First-principles data

| Formula | Space group | System | Method | Remark | Result |
|---|---|---|---|---|---|
| α-aluminum(III) oxide | R3̄c | defect pair of a Ca-on-Al substitution and an Al vacancy defect, charge -3, spin 1/2, about C1 symmetry, nucleus: Al with 6 O at 1.79 to 1.99 Å, 1.79 Å from the atom with the most spin | DD-PBE0 on HSE06 geometries | - | ²⁷Al CQ -6.66 MHz; net unpaired spin inside the atomic Voronoi polyhedron -0.002 electrons |
| Cl:Si₀.₅Ge₀.₅(100)-(2×1) with both atoms of every dimer singly Cl-terminated | - | O atom (bonded to O, and to Si of the surface; O-O 1.51 Å, O-surface Si 1.76 Å) of intact adsorbed O2, surface coverage 0.82 nm⁻² | PBEsol ΔSCF on r2SCAN+rVV10 geometries | not checked against measurements; one random arrangement of the alloy; at best metastable, as a reacted form is lower; a bond of the surface opens; less sure, as electrons probably drifted into a level that the hole pulls down | O 1s core-level shift with respect to O bound to 2 H atoms in gaseous H₂O -3.00 eV |
| bond-breaking step H₂O* → OH* + hydrogen adatom on molybdenum (110) with a preadsorbed CO density of 12.5 nm⁻² | - | supercell area of 1.12 nm² | RPBE//rev-vdW-DF2 | any barrier to entering the layer is left out | energy of the activated complex relative to the reactant in the gas phase 1.43 eV |
| nickel disilicide | Fm3̄m | Bi-on-Si substitution | RPBE on r2SCAN geometries | not checked against measurements | heat of solution of bismuth (references: bulk Bi and bulk Si) 2.72 eV |
| SiO₂(101) (α-cristobalite) with single silanols at 4.9 nm⁻² | - | one impact of a neutral 25 eV Ar atom, incident along the normal, aimed at a point 0.1 Å from the highest Si atom, on a line that passes 0.87 Å from O at the top and 1.68 Å from H 0.1 Å above the top, slab at 0 K, depths below the host's highest atom, negative above it | r2SCAN molecular dynamics | one trajectory, not a mean | projectile depth d(t = 60.8 fs) 0.09 Å; projectile depth d(t = 100.4 fs) -0.56 Å; projectile depth d(t = 139.4 fs) -1.25 Å; projectile depth d(t = 178.4 fs) -1.97 Å; projectile depth d(t = 217 fs) -2.70 Å |
| monoclinic hafnium(IV) oxide | P2₁/c | defect pair of an Al-on-Hf substitution and interstitial Cu, most stable geometry for each charge state | DD-r2SCAN | not checked against measurements | transition level ε(+1/0) measured from the VBM 3.49 eV; pressure coefficient of the (+1/0) transition level relative to the valence band maximum 5 meV/GPa; pressure coefficient of the (+1/0) transition level relative to the conduction band, as depth below the CBM 3 meV/GPa |
| IrF₆ adsorbed on Si-terminated IrSi(011) (axes b < a < c) precovered with 5.1 F per nm² | - | supercell area of 1.57 nm² | r2SCAN+rVV10//rev-vdW-DF2 | the same calculation in rev-vdW-DF2 missed its lab check on clean surfaces; an adsorbed state may be short-lived | adsorption energy (negative values indicate binding) -1.59 eV |
| bilayer-stepped 4H-SiC(0001̄), otherwise H-saturated | - | reaction H(g) + F* → HF(g) (abstraction by a radical) at a surface Si atom at a step's edge, H on an adjacent Si, 2.62 nm² surface cell | rev-vdW-DF2//r2SCAN+rVV10 | r2SCAN+rVV10 missed its lab check on barriers | ΔE‡ (from the adsorbed state) 1.23 eV; saddle-point energy relative to the separated reactants 1.14 eV; barrier for the back reaction of the adsorbed products 1.05 eV; effective energy barrier including the desorption step (largest climb from any state to any later state) 1.23 eV |